At the LDA level, In substituting for Ni in Ca2NiN2 in I4/mmm (1 in 6) shows a maximum site-projected spin moment of 0.878 μB.
According to r2SCAN, a neutral V_O center (next to 3 Si) in ZrSi3O8 in Cmmm, orthorhombic (24-atom supercell) has an average nearest-neighbor outward relaxation at the defect site of 0.025 Å and a largest displacement of a host atom of 0.155 Å.
According to PBEsol, As substituting for Ge in beta-MoGe2 in I4/mmm (1 in 18) has a ΔE_sub of 0.14 eV.
At the LDA level, LaYPS in R3m, rhombohedral shows an electronic DOS in a window of about ±0.2 eV centered on the Fermi energy of 0.352 states/eV per atom and an average electron speed at the Fermi level of 6.741 10⁵ m/s.
At the HSE06 level, a Ga_In center in K2TlInO4 in P2/m, monoclinic (1 in every 4 substituted) shows a ΔE_sub of -0.10 eV.
According to r2SCAN+D3(BJ), Zr2Te in C2/m has an electronic DOS in a window of about ±0.4 eV centered on the Fermi energy of 0.739 states/eV per atom.
According to HSE06, Mo substituting for Ta (site 2 of 2) in LuScTa2O8 in P2 (1 in 4) has a computed energy separation between the highest filled and lowest empty states of 2.168 eV, a total spin magnetic moment of the cell of 1 μB and a maximum site-projected spin moment of 0.862 μB.
At the PBEsol level, a ScPd2In2(0001) slab in P-3m1, trigonal (t_film = 10.9 Å) shows an electronic DOS in a window of about ±0.2 eV centered on the Fermi energy of 0.343 states/eV per atom.
According to PBEsol+SOC, a film, in (110) orientation, of GaN (about 8 Å thick, with aluminum in place of the outermost gallium) (remark: doubtful) has an electron work function of 4.55 eV.
At the optB88-vdW level, a Ca_Sr center in Sr2Ir3CuGa4 in P-4m2, tetragonal (Ca doping level: 10%) shows an electronic DOS in a window of about ±0.4 eV centered on the Fermi energy of 0.454 states/eV per atom.
According to HISS, a film, in (100) orientation, of Co3PtPd2 (~11 Å thick, indexed on the ordered crystal's axes, outermost Pd replaced by Cu) has an electron work function of 3.99 eV.
At the mBJ level, InAl5N6 in P3m1, trigonal shows a computed largest eigenvalue gap in the neighborhood of the Fermi level of 2.236 eV and a computed energy separation between the highest filled and lowest empty states of 2.236 eV.